Calculated properties

- hydroxylated α-cristobalite SiO2(101) (single silanols, 4.9 OH/nm²), band of the O-H stretch of weakly hydrogen-bonded OH bonded to Hf and Si (one mode per cell) at the reacting site after the step B-O-H* + Hf(NMe2)4 → B-O-Hf(NMe2)3* + HNMe2 (earlier: BCl3 binds at O-H and loses Cl as HCl, then H2O replaces the grafted group's Cl with OH, releasing HCl (twice)), cell area 1.6 nm²: r2SCAN+rVV10 (remark: not checked against measurements; the product may have lower forms) infrared intensity (per cell, field normal to the surface) 53 km/mol